Simulation summary

ScPS4 (I-4)
functional: DFT-LDA
remark: doubtful: the cell is unstable against strain in DFT
elastic constant C11: 57.07 GPa
elastic constant C12: 17.04 GPa
elastic constant C13: 12.99 GPa
elastic constant C33: 27.72 GPa
elastic constant C44: 16.98 GPa

ordered Ba0.5Sr0.5O (R-3m, no. 166), cell parameters taken from BaHgO2
functional: MACE-MPA-0 (machine-learned potential)
elastic constant C11: 40.62 GPa
elastic constant C12: 33.27 GPa
elastic constant C13: 49.33 GPa
elastic constant C33: 126.3 GPa
elastic constant C44: -77.33 GPa

t-hafnium oxide
functional: GGA-PBE
elastic constant C11: 351.0 GPa
elastic constant C12: 230.8 GPa
elastic constant C13: 58.14 GPa
elastic constant C33: 280.3 GPa
elastic constant C44: -8.55 GPa

CdZrN2 (R-3m, no. 166)
functional: MACE-MPA-0 (machine-learned potential)
elastic constant C11: 312.2 GPa
elastic constant C12: 137.1 GPa
elastic constant C13: 103.1 GPa
elastic constant C33: 214.5 GPa
elastic constant C44: 2.38 GPa